Relaxed structures from a DFT study of these cases:
- an O vacancy with added F near the interface of monoclinic HfO2(001) on amorphous SiO2
- an O vacancy near the interface of monoclinic HfO2(001) on amorphous SiO2

They can include metastable forms and reference structures, such as a clean host or a free molecule. Learned potentials proposed many of the starting structures, and made any amorphous part.

A periodic cell (FHf50O178Si39, charge +1), relaxed in HSE06:
268
Lattice="11.4649 0 0 0.1224 11.5557 0 0 0 26.6217" pbc="T T T"
O 0.523 4.086 0.038
O 10.493 1.836 0.092
O 2.879 8.651 0.073
O 7.942 8.845 0.092
O 3.45 11.333 0.082
O 1.183 6.743 0.204
O 6.152 4.158 0.304
O 2.783 2.305 0.506
O 9.633 5.304 0.511
O 0.591 9.314 0.496
O 7.453 0.271 0.605
O 5.463 7.029 0.733
Hf 5.689 11.412 0.651
Hf 3.555 6.793 0.916
Hf 10 9.021 0.952
Hf 0.782 2.241 1.201
Hf 7.757 4.496 1.235
Hf 9.123 0.796 1.387
Hf 4.719 3.201 1.374
Hf 2.403 10.107 1.53
Hf 0.125 5.593 1.562
Hf 6.823 8.004 1.656
O 1.19 0.321 1.767
O 8.308 2.694 1.81
O 3.616 4.918 1.753
O 5.856 9.743 1.881
O 10.629 7.361 1.996
O 5.469 1.464 2.361
O 10.126 10.701 2.392
O 0.905 3.785 2.528
O 7.743 6.178 2.452
O 3.281 8.364 2.552
O 10.82 1.755 2.725
O 8.615 8.677 2.709
O 6.305 4.033 2.821
O 1.662 6.276 2.818
O 3.851 10.97 2.773
O 3.538 2.862 3.215
O 10.316 5.12 3.212
O 8.135 0.561 3.268
O 1.245 9.744 3.256
O 5.881 7.584 3.473
Hf 0.214 0.007 3.63
Hf 7.143 2.297 3.668
Hf 2.617 4.626 3.671
Hf 9.49 6.972 3.686
Hf 4.834 9.354 3.722
Hf 3.971 1.062 4.01
Hf 10.853 3.362 4.134
Hf 1.767 7.938 4.102
Hf 8.666 10.31 4.078
Hf 6.317 5.7 4.157
O 1.936 0.8 4.397
O 8.852 3.04 4.506
O 4.32 5.396 4.476
O 6.657 10.019 4.463
O 11.222 7.561 4.556
O 5.864 1.32 5.035
O 10.543 10.558 5.041
O 1.3 3.644 5.088
O 8.21 5.939 5.106
O 3.636 8.256 5.145
O 11.151 1.474 5.322
O 4.38 10.727 5.331
O 6.601 3.789 5.381
O 2.062 6.081 5.402
O 8.951 8.39 5.367
O 3.598 2.056 5.89
O 10.495 4.395 5.944
O 1.359 8.982 5.902
O 8.281 11.32 5.904
O 5.955 6.62 6.048
Hf 1.595 1.759 6.254
Hf 8.48 4.065 6.327
Hf 3.924 6.351 6.344
Hf 10.856 8.621 6.311
Hf 6.286 10.975 6.271
Hf 9.908 0.428 6.684
Hf 5.32 2.759 6.704
Hf 3.097 9.673 6.705
Hf 0.768 5.073 6.767
Hf 7.702 7.365 6.772
O 2.141 11.457 7.018
O 8.983 2.241 7.133
O 4.365 4.539 7.128
O 6.735 9.154 7.142
O 11.312 6.865 7.229
O 10.898 10.284 7.643
O 6.216 1.051 7.668
O 1.651 3.368 7.698
O 8.558 5.682 7.749
O 4.016 7.97 7.748
O 0.113 1.295 7.935
O 4.771 10.529 7.91
O 7.033 3.624 7.982
O 2.451 5.934 8.028
O 9.361 8.216 8.03
O 8.816 0.056 8.486
O 4.289 2.439 8.53
O 2.031 9.308 8.496
O 11.156 4.716 8.605
O 6.684 7.078 8.704
Hf 1.136 11.138 8.85
Hf 7.925 1.867 8.881
Hf 5.564 8.765 8.866
Hf 3.317 4.214 8.955
Hf 10.222 6.51 9.048
Hf 4.719 0.608 9.271
Hf 9.527 9.853 9.309
Hf 0.167 2.899 9.356
Hf 7.092 5.211 9.423
Hf 2.455 7.551 9.46
O 2.736 0.268 9.649
F 7.451 9.533 9.68
O 5.086 4.901 9.838
O 9.645 2.42 9.869
O 0.502 7.123 9.934
O 11.31 10.144 10.183
O 6.611 0.802 10.285
O 2.022 3.181 10.293
O 8.972 5.362 10.344
O 4.414 7.735 10.364
O 0.488 0.996 10.533
O 7.337 3.275 10.504
O 5.23 10.2 10.462
O 2.828 5.603 10.629
O 9.664 7.945 10.733
O 8.982 10.969 11.045
O 4.341 1.629 11.054
O 2.134 8.817 11.119
O 11.247 3.872 11.23
Hf 2.34 1.202 11.525
O 6.734 6.008 11.495
Hf 9.218 3.644 11.551
Hf 4.719 5.905 11.621
Hf 7.073 10.573 11.634
Hf 0.115 8.257 11.733
Hf 10.636 0.018 11.817
Hf 6.133 2.235 11.795
Hf 3.913 9.435 11.87
Hf 1.548 4.588 12.02
O 6.897 8.497 12.068
O 3.058 11.11 12.285
Hf 8.401 7.027 12.41
O 5.007 3.873 12.486
O 1.454 6.859 12.573
O 11.005 9.871 12.673
O 9.652 1.667 12.802
O 2.542 2.891 12.833
O 7.996 9.133 12.812
O 7.23 0.712 12.877
O 7.641 3.104 13.026
O 9.319 5.046 13.008
O 4.01 7.68 12.974
O 0.715 0.639 13.13
O 5.482 10.576 13.063
O 10.48 7.119 13.205
O 3.274 5.371 13.265
Si 3.984 3.138 13.547
O 4.785 1.635 13.587
O 0.426 4.771 13.616
Si 2.716 6.87 13.582
Si 8.27 1.747 13.658
Si 10.568 5.606 13.921
Si 5.032 0.097 14.236
O 1.597 9.808 14.243
O 8.005 6.928 14.35
Si 0.822 11.265 14.45
O 10.78 11 15.036
O 3.915 11.082 15.044
O 3.878 3.521 15.063
O 2.317 7.406 15.053
O 8.198 1.721 15.272
O 6.139 0.292 15.375
O 10.363 5.362 15.504
Si 1.631 8.801 15.529
O 8.988 9.064 15.557
O 1.5 0.398 15.697
Si 8.202 7.649 15.774
O 0.093 8.651 15.968
Si 10.36 9.758 16.009
Si 6.886 1.423 16.241
Si 2.901 11.143 16.288
O 5.996 2.775 16.429
O 6.751 7.882 16.409
Si 4.598 3.61 16.497
O 2.483 9.608 16.653
O 4.76 5.188 16.763
O 8.985 6.838 16.962
Si 10.225 5.811 17.056
O 3.412 0.354 17.54
O 3.532 2.995 17.526
O 0.123 6.535 17.532
O 10.223 10.324 17.494
O 4.558 7.735 17.646
O 7.195 0.802 17.694
Si 6.067 8.339 17.783
Si 4.181 6.177 17.917
O 6.311 9.924 17.861
O 2.6 6.018 18.089
O 10.003 4.643 18.193
Si 3.072 1.71 18.371
O 1.498 1.719 18.687
Si 1.175 6.366 18.741
Si 7.025 11.101 18.71
Si 10.056 10.596 19.064
O 4.951 5.687 19.246
O 6.639 7.711 19.174
O 10.741 0.383 19.422
O 8.461 10.71 19.359
O 1.288 7.719 19.594
O 3.968 1.731 19.693
Si 10.701 4.369 19.667
O 0.64 5.174 19.689
Si 0.383 1.469 19.841
O 10.732 9.398 19.918
O 5.944 11.399 19.864
O 11.016 2.831 19.994
Si 6.126 6.447 20.041
O 7.362 5.461 20.3
O 1.812 10.114 20.442
Si 0.711 8.916 20.481
Si 4.81 0.788 20.686
O 9.778 4.87 20.898
O 1.181 0.991 21.187
O 5.82 1.717 21.52
Si 8.314 5.017 21.527
O 5.456 6.836 21.473
O 3.794 11.537 21.544
Si 2.191 11.227 21.57
O 5.223 4.204 21.977
O 0.54 8.47 22.034
O 7.743 3.597 22.123
Si 6.244 3.008 22.362
Si 5.028 5.709 22.55
O 8.284 6.19 22.668
O 1.708 10.599 23.007
O 3.535 5.825 23.089
Si 0.742 9.323 23.39
O 5.992 5.848 23.842
O 6.064 2.491 23.897
O 10.775 9.801 23.945
Si 7.389 6.61 23.966
O 7.12 8.173 24.235
O 10.141 0.693 24.318
O 1.705 4.669 24.35
O 11.227 2.984 24.404
Si 3.213 5.171 24.54
O 8.281 10.418 24.483
O 3.534 1.436 24.578
O 1.333 8.4 24.58
O 10.71 5.502 24.746
Si 9.809 10.762 24.785
Si 4.809 2.438 24.887
O 4.136 3.892 24.93
Si 0.326 4.356 25.047
Si 11.092 1.612 25.193
O 8.144 6.032 25.285
Si 7.278 9.414 25.273
O 1.131 1.091 25.672
O 3.441 6.218 25.69
O 5.947 10.197 25.704
Si 9.68 6.213 25.758
Si 2.768 1.105 25.968
O 10.144 7.715 26.004
Si 1.381 8.219 26.175
O 5.207 1.833 26.361
O 9.97 10.765 26.407

A periodic cell (FHf50O178Si39, net moment 1 μB), relaxed in HSE06:
268
Lattice="11.4649 0 0 0.1224 11.5557 0 0 0 26.6217" pbc="T T T"
O 0.52 4.082 0.039
O 10.499 1.829 0.092
O 2.876 8.648 0.075
O 7.941 8.839 0.087
O 3.455 11.331 0.076
O 1.174 6.741 0.197
O 6.166 4.158 0.3
O 2.785 2.304 0.502
O 9.635 5.305 0.501
O 0.59 9.314 0.496
O 7.457 0.266 0.603
O 5.45 7.031 0.738
Hf 5.69 11.412 0.668
Hf 3.544 6.79 0.941
Hf 10 9.02 0.956
Hf 0.786 2.237 1.206
Hf 7.767 4.49 1.238
Hf 9.124 0.793 1.391
Hf 4.734 3.2 1.381
Hf 2.409 10.107 1.534
Hf 0.129 5.59 1.566
Hf 6.824 7.994 1.656
O 1.197 0.32 1.761
O 8.319 2.689 1.806
O 3.627 4.91 1.751
O 5.868 9.739 1.879
O 10.631 7.357 1.987
O 5.477 1.457 2.354
O 7.747 6.174 2.442
O 10.132 10.696 2.385
O 0.914 3.783 2.527
O 3.289 8.365 2.551
O 10.827 1.751 2.723
O 8.62 8.673 2.701
O 6.312 4.024 2.817
O 1.684 6.276 2.8
O 3.865 10.969 2.76
O 3.552 2.861 3.216
O 10.324 5.117 3.205
O 8.141 0.558 3.265
O 1.255 9.744 3.254
O 5.888 7.581 3.471
Hf 0.222 0.008 3.637
Hf 7.152 2.295 3.679
Hf 2.627 4.623 3.678
Hf 9.495 6.972 3.688
Hf 4.844 9.353 3.726
Hf 3.979 1.059 4.016
Hf 10.863 3.359 4.141
Hf 1.776 7.936 4.11
Hf 8.673 10.306 4.082
Hf 6.323 5.694 4.162
O 1.945 0.799 4.389
O 8.863 3.036 4.5
O 4.328 5.393 4.471
O 11.232 7.558 4.545
O 6.665 10.015 4.458
O 5.873 1.319 5.028
O 10.553 10.559 5.032
O 1.314 3.642 5.084
O 8.218 5.94 5.088
O 3.648 8.256 5.14
O 11.164 1.475 5.317
O 4.389 10.727 5.321
O 6.613 3.785 5.377
O 2.073 6.081 5.393
O 8.961 8.391 5.352
O 3.608 2.046 5.89
O 10.506 4.393 5.936
O 1.369 8.974 5.897
O 8.289 11.316 5.895
O 5.963 6.612 6.042
Hf 1.605 1.753 6.263
Hf 8.489 4.06 6.335
Hf 10.864 8.618 6.314
Hf 6.292 10.97 6.278
Hf 3.932 6.349 6.356
Hf 9.914 0.429 6.69
Hf 5.329 2.755 6.717
Hf 3.112 9.666 6.713
Hf 0.782 5.068 6.775
Hf 7.708 7.367 6.77
O 2.147 11.449 7.006
O 8.997 2.243 7.131
O 4.372 4.534 7.121
O 6.742 9.153 7.135
O 11.327 6.863 7.22
O 10.909 10.281 7.63
O 6.224 1.042 7.658
O 1.665 3.357 7.691
O 8.565 5.684 7.716
O 4.033 7.967 7.742
O 0.122 1.29 7.931
O 4.779 10.523 7.894
O 7.043 3.615 7.978
O 2.46 5.925 8.023
O 9.373 8.214 8.007
O 8.831 0.057 8.472
O 4.309 2.44 8.535
O 2.041 9.304 8.491
O 11.176 4.712 8.593
O 6.705 7.081 8.695
Hf 7.934 1.862 8.903
Hf 5.582 8.766 8.889
Hf 1.149 11.136 8.851
Hf 3.324 4.207 8.966
Hf 10.226 6.509 9.044
Hf 4.744 0.59 9.282
Hf 9.539 9.85 9.309
Hf 0.165 2.895 9.367
Hf 7.102 5.208 9.422
Hf 2.458 7.552 9.476
O 2.742 0.282 9.631
F 7.464 9.551 9.66
O 5.089 4.912 9.823
O 9.65 2.404 9.882
O 0.504 7.112 9.937
O 11.328 10.136 10.167
O 6.623 0.824 10.27
O 2.022 3.181 10.29
O 9.002 5.309 10.256
O 4.412 7.72 10.342
O 5.219 10.224 10.429
O 0.5 0.991 10.532
O 7.337 3.281 10.508
O 2.835 5.595 10.638
O 9.659 7.958 10.698
O 9 10.979 11.018
O 4.346 1.62 11.057
O 2.167 8.788 11.126
O 11.243 3.866 11.226
Hf 2.36 1.17 11.531
O 6.764 5.977 11.469
Hf 9.202 3.69 11.557
Hf 4.751 5.909 11.616
Hf 0.114 8.256 11.733
Hf 7.135 10.437 11.726
Hf 10.635 0.035 11.805
Hf 6.149 2.197 11.793
O 6.601 8.45 11.918
Hf 3.998 9.394 11.871
Hf 1.539 4.581 12.022
O 3.077 11.063 12.248
Hf 8.268 7.244 12.446
O 5.021 3.878 12.467
O 1.445 6.847 12.576
O 11.06 9.895 12.657
O 9.67 1.65 12.828
O 2.542 2.883 12.831
O 7.237 0.691 12.896
O 8.253 9.257 12.898
O 7.653 3.088 13.026
O 9.282 5.104 12.975
O 4.01 7.631 12.977
O 0.737 0.636 13.132
O 5.476 10.576 13.092
O 10.456 7.183 13.214
O 3.256 5.334 13.279
Si 3.987 3.166 13.529
O 4.791 1.653 13.581
O 0.378 4.796 13.592
Si 2.708 6.841 13.58
Si 8.278 1.73 13.658
Si 10.524 5.655 13.883
Si 5.022 0.12 14.235
O 1.603 9.794 14.244
O 7.959 6.962 14.388
Si 0.804 11.24 14.432
O 10.759 10.971 15.015
O 3.884 11.139 15.037
O 3.899 3.526 15.057
O 2.314 7.388 15.054
O 8.192 1.722 15.28
O 6.112 0.305 15.396
O 10.337 5.4 15.48
Si 1.638 8.788 15.523
O 1.448 0.366 15.713
O 8.977 9.053 15.673
Si 8.173 7.645 15.821
O 0.103 8.65 15.984
Si 10.369 9.756 16.028
Si 6.883 1.431 16.242
Si 2.874 11.141 16.28
O 6.718 7.883 16.449
O 5.999 2.786 16.457
Si 4.594 3.61 16.497
O 2.504 9.593 16.642
O 4.747 5.187 16.788
Si 10.197 5.797 17.04
O 8.928 6.79 16.999
O 3.373 0.343 17.549
O 3.517 2.986 17.514
O 0.08 6.54 17.541
O 10.288 10.366 17.505
O 7.195 0.807 17.698
O 4.519 7.742 17.666
Si 6.024 8.354 17.805
Si 4.149 6.18 17.924
O 6.269 9.94 17.874
O 2.566 6.014 18.076
O 10.006 4.608 18.17
Si 3.053 1.707 18.365
O 1.481 1.732 18.701
Si 1.145 6.371 18.734
Si 7.018 11.107 18.705
Si 10.059 10.604 19.068
O 6.591 7.737 19.205
O 4.901 5.706 19.271
O 8.458 10.693 19.337
O 10.721 0.393 19.471
O 1.278 7.723 19.588
O 3.957 1.728 19.684
Si 10.685 4.368 19.655
O 0.619 5.182 19.69
Si 0.375 1.478 19.861
O 10.724 9.401 19.929
O 5.958 11.414 19.88
O 11.009 2.84 20.022
Si 6.085 6.463 20.056
O 7.321 5.472 20.296
O 1.805 10.119 20.441
Si 0.705 8.918 20.481
Si 4.804 0.795 20.682
O 9.746 4.884 20.868
O 1.185 0.998 21.2
O 5.798 1.735 21.521
Si 8.289 5.031 21.511
O 5.433 6.85 21.495
O 3.794 11.535 21.54
Si 2.19 11.228 21.572
O 5.206 4.217 21.99
O 0.547 8.467 22.033
O 7.728 3.609 22.113
Si 6.231 3.021 22.365
Si 5.015 5.719 22.571
O 8.268 6.205 22.651
O 1.711 10.595 23.006
O 3.524 5.837 23.112
Si 0.743 9.32 23.39
O 6.067 2.497 23.898
O 5.991 5.853 23.852
O 10.772 9.8 23.932
Si 7.387 6.62 23.962
O 7.113 8.182 24.23
O 10.145 0.689 24.315
O 11.22 2.982 24.406
O 1.707 4.651 24.354
O 8.281 10.417 24.48
O 3.539 1.439 24.578
Si 3.207 5.169 24.559
O 1.333 8.402 24.581
O 10.717 5.503 24.74
Si 9.81 10.758 24.783
Si 4.814 2.439 24.894
O 4.143 3.895 24.931
Si 0.324 4.351 25.051
Si 11.096 1.607 25.194
O 8.154 6.039 25.268
Si 7.275 9.42 25.277
O 1.137 1.087 25.661
O 3.43 6.212 25.71
O 5.947 10.204 25.705
Si 9.687 6.218 25.752
Si 2.772 1.104 25.968
O 10.147 7.721 25.993
Si 1.379 8.219 26.178
O 5.214 1.835 26.363
O 9.973 10.759 26.401

A periodic cell (FHf50O178Si39, net moment 1 μB), relaxed in HSE06:
268
Lattice="11.4649 0 0 0.1224 11.5557 0 0 0 26.6217" pbc="T T T"
O 10.509 1.821 0.114
O 0.534 4.074 0.059
O 2.882 8.631 0.108
O 7.941 8.82 0.113
O 3.464 11.313 0.102
O 1.177 6.731 0.202
O 6.168 4.142 0.31
O 2.793 2.287 0.519
O 9.641 5.292 0.519
O 0.595 9.305 0.518
O 7.465 0.234 0.658
Hf 5.695 11.394 0.703
O 5.44 6.994 0.822
Hf 3.525 6.767 0.979
Hf 10.004 9.013 0.976
Hf 0.797 2.224 1.227
Hf 7.767 4.476 1.251
Hf 9.137 0.787 1.423
Hf 4.739 3.182 1.398
Hf 0.134 5.582 1.583
Hf 2.423 10.09 1.568
Hf 6.826 7.983 1.693
O 1.209 0.308 1.785
O 8.32 2.677 1.819
O 3.611 4.873 1.754
O 5.859 9.718 1.904
O 10.631 7.346 2.001
O 5.487 1.437 2.377
O 10.138 10.685 2.4
O 0.915 3.771 2.545
O 7.753 6.156 2.462
O 3.304 8.353 2.591
O 10.836 1.741 2.743
O 8.625 8.669 2.727
O 6.305 4.004 2.823
O 1.699 6.27 2.804
O 3.873 10.954 2.796
O 3.562 2.841 3.242
O 10.341 5.115 3.23
O 8.186 0.568 3.324
O 1.259 9.731 3.275
O 5.939 7.593 3.544
Hf 7.147 2.279 3.703
Hf 2.624 4.601 3.691
Hf 9.502 6.966 3.707
Hf 0.35 11.55 3.656
Hf 4.865 9.349 3.78
Hf 3.991 1.034 4.051
Hf 1.784 7.925 4.138
Hf 8.672 10.296 4.113
Hf 10.864 3.349 4.158
Hf 6.312 5.664 4.168
O 1.946 0.784 4.418
O 8.864 3.05 4.504
O 4.312 5.404 4.457
O 6.67 10.093 4.459
O 11.233 7.559 4.559
O 10.558 10.553 5.041
O 5.877 1.305 5.058
O 1.31 3.638 5.104
O 8.228 5.921 5.111
O 3.659 8.239 5.179
O 11.163 1.471 5.337
O 6.611 3.757 5.374
O 2.066 6.075 5.412
O 8.955 8.377 5.372
O 4.389 10.72 5.367
O 3.6 2.038 5.91
O 1.37 8.96 5.918
O 10.503 4.378 5.967
O 8.313 11.229 6.007
O 5.967 6.436 6.068
Hf 1.604 1.741 6.283
Hf 8.483 4.057 6.34
Hf 10.856 8.639 6.331
Hf 3.938 6.358 6.375
Hf 6.319 10.911 6.372
Hf 9.936 0.431 6.721
Hf 5.319 2.749 6.713
Hf 7.684 7.312 6.749
Hf 0.772 5.081 6.785
Hf 3.12 9.659 6.751
O 6.449 8.903 6.875
O 2.12 11.438 7.039
O 8.944 2.229 7.113
O 4.334 4.519 7.133
O 11.287 6.873 7.239
O 10.894 10.275 7.619
O 6.196 1.092 7.673
O 1.647 3.376 7.714
O 8.588 5.643 7.785
O 4.003 7.947 7.804
O 0.133 1.314 7.939
O 4.725 10.519 7.94
O 7.02 3.639 7.989
O 2.441 5.929 8.035
O 9.289 8.219 8.06
O 4.265 2.435 8.544
O 1.997 9.302 8.506
F 7.2 10.415 8.455
O 9.059 0.208 8.628
O 11.165 4.733 8.632
O 6.662 7.02 8.649
Hf 7.919 1.876 8.896
Hf 5.719 8.806 8.904
Hf 1.063 11.104 8.861
Hf 3.32 4.21 8.96
Hf 10.233 6.534 9.062
Hf 4.702 0.598 9.277
Hf 0.168 2.91 9.362
Hf 7.099 5.206 9.42
Hf 2.502 7.563 9.435
Hf 9.269 9.861 9.382
O 2.7 0.251 9.671
O 9.639 2.52 9.853
O 5.096 4.906 9.854
O 0.537 7.126 9.912
O 7.433 9.058 10.244
O 11.169 10.129 10.17
O 6.601 0.839 10.287
O 2.021 3.184 10.308
O 8.95 5.41 10.437
O 4.437 7.774 10.389
O 0.452 0.985 10.533
O 7.34 3.294 10.526
O 5.185 10.266 10.505
O 2.84 5.611 10.628
O 9.731 7.865 10.78
O 4.324 1.627 11.068
O 2.107 8.869 11.097
O 8.904 10.97 11.147
O 11.26 3.879 11.264
Hf 2.317 1.208 11.512
O 6.715 6.112 11.517
Hf 9.23 3.623 11.579
Hf 4.711 5.945 11.612
Hf 6.993 10.538 11.644
Hf 0.127 8.255 11.707
Hf 6.123 2.236 11.794
Hf 10.728 11.537 11.802
Hf 3.847 9.473 11.866
Hf 1.565 4.599 12.021
Hf 8.479 6.928 12.314
O 7.513 8.737 12.398
O 3.058 11.158 12.356
O 5.001 3.868 12.494
O 1.475 6.878 12.554
O 11.002 9.853 12.687
O 9.621 1.664 12.79
O 2.537 2.896 12.84
O 7.187 0.712 12.908
O 7.622 3.107 13.041
O 3.998 7.74 12.992
O 0.677 0.647 13.117
O 9.357 4.984 13.075
O 5.473 10.505 13.12
O 10.516 7.079 13.203
O 3.299 5.41 13.265
Si 3.986 3.114 13.543
O 4.768 1.608 13.606
Si 2.719 6.898 13.58
Si 8.243 1.741 13.656
O 0.489 4.779 13.653
Si 10.613 5.588 13.942
O 1.585 9.825 14.249
Si 5.019 0.07 14.252
O 8.054 6.995 14.293
Si 0.809 11.284 14.439
O 10.773 11.029 15.047
O 3.88 3.525 15.056
O 2.291 7.417 15.054
O 3.915 11.052 15.083
O 8.188 1.712 15.277
O 6.125 0.275 15.396
O 10.407 5.357 15.531
Si 1.594 8.807 15.522
O 8.946 9.131 15.543
O 1.499 0.418 15.683
Si 8.212 7.68 15.729
O 11.513 8.651 15.938
Si 10.339 9.783 15.999
Si 6.88 1.411 16.242
Si 2.873 11.137 16.294
O 5.989 2.763 16.441
O 6.759 7.865 16.392
Si 4.592 3.6 16.489
O 2.422 9.612 16.669
O 4.757 5.177 16.771
O 9.013 6.886 16.924
Si 10.239 5.847 17.059
O 3.521 2.984 17.514
O 10.225 10.322 17.5
O 3.378 0.338 17.558
O 0.127 6.575 17.562
O 4.569 7.725 17.641
O 7.197 0.794 17.7
Si 6.083 8.32 17.77
Si 4.182 6.17 17.919
O 6.33 9.904 17.866
O 2.601 6.021 18.101
O 9.996 4.687 18.206
Si 3.062 1.707 18.371
O 1.491 1.735 18.698
Si 7.028 11.093 18.712
Si 1.182 6.379 18.761
Si 10.059 10.595 19.068
O 6.646 7.688 19.167
O 4.946 5.68 19.252
O 10.738 0.386 19.43
O 8.464 10.707 19.37
O 1.312 7.724 19.624
O 3.97 1.735 19.686
Si 10.695 4.387 19.673
O 0.641 5.184 19.701
Si 0.375 1.481 19.846
O 10.742 9.399 19.924
O 5.939 11.393 19.862
O 11.001 2.842 19.985
Si 6.123 6.437 20.047
O 7.357 5.449 20.31
Si 0.721 8.926 20.498
O 1.813 10.131 20.451
Si 4.813 0.794 20.681
O 9.776 4.875 20.911
O 1.174 1.006 21.195
O 3.671 0 21.547
O 5.829 1.724 21.507
Si 8.311 5.019 21.54
O 5.452 6.828 21.478
Si 2.189 11.244 21.581
O 5.218 4.202 21.991
O 0.554 8.482 22.05
O 7.741 3.6 22.14
Si 6.242 3.006 22.374
Si 5.03 5.707 22.569
O 8.286 6.202 22.669
O 1.711 10.613 23.016
O 3.545 5.832 23.124
Si 0.751 9.333 23.41
O 6.007 5.842 23.848
O 6.062 2.469 23.899
O 10.777 9.805 23.948
Si 7.4 6.612 23.98
O 10.143 0.69 24.339
O 7.119 8.171 24.254
O 11.249 2.97 24.426
O 1.72 4.664 24.374
O 8.285 10.405 24.504
O 3.543 1.421 24.598
Si 3.228 5.168 24.577
O 1.348 8.419 24.6
O 10.722 5.488 24.76
Si 9.813 10.756 24.805
Si 4.818 2.421 24.909
O 4.151 3.88 24.934
Si 0.341 4.346 25.072
Si 11.106 1.598 25.216
O 8.161 6.025 25.285
Si 7.28 9.407 25.304
O 1.143 1.063 25.682
O 3.458 6.204 25.733
O 5.954 10.193 25.731
Si 9.694 6.207 25.771
Si 2.778 1.083 25.989
O 10.15 7.713 26.007
Si 1.385 8.216 26.198
O 5.224 1.817 26.377
O 9.979 10.751 26.42
